crystal  symmetry  case  functional  r_min(Ir–O), charge state q = +5 [Å]  off-center displacement of Ir (charge state +5) [Å]  r_min(Ir–O), charge state q = +2 [Å]  off-center displacement of Ir (charge state +2) [Å]  r_min(Ir–O), charge state q = +1 [Å]  off-center displacement of Ir (charge state +1) [Å]
cubic O3SrTi  Pm-3m, No. 221  substitutional iridium on the strontium site  DD-RSH-CAM  1.75  0.99  1.90  1.07  1.93  1.06